Calculated properties

- ordered Zn₀.₅Hg₀.₅Br₂, free-standing 2D crystal, biaxially strained in plane by +1.2%: DFT (PBE) ionization potential (IP) 7.02 eV
- Ga₆TeSe₂S₃, free-standing 2D crystal, uniaxially strained by +1.6% along a shortest lattice vector, transverse dimensions unchanged: DFT (PBEsol) (remark: doubtful) ionization potential (IP) 6.09 eV
- SnCdSe₂, free-standing 2D crystal: HSE06@PBE (remark: doubtful) ionization potential (IP) 5.87 eV
- GeSb₂Te₄, free-standing 2D crystal: DFT (LDA) (remark: doubtful) ionization potential (IP) 4.70 eV